We ran HSE06 on the (As_Ga + O_As) complex in ZB gallium arsenide (charge 0, spin 1/2, about C3v symmetry, nucleus: As with 3 Ga at 2.45 to 2.48 Å and 1 As at 2.49 Å, 2.49 Å from the atom with the most spin, mean of 3 alike) (remark: this charge is never the stable one; the cell is far too small for this state; the isotropic part lacks core polarization; in a test radical the isotropic part was over 25% off the all-electron value) and found that its ⁷⁵As principal hyperfine coupling constant of smallest magnitude is 116 MHz, its ⁷⁵As hyperfine principal component A2 (ordered by magnitude) is 117 MHz and its ⁷⁵As principal hyperfine coupling constant of largest magnitude is 138 MHz.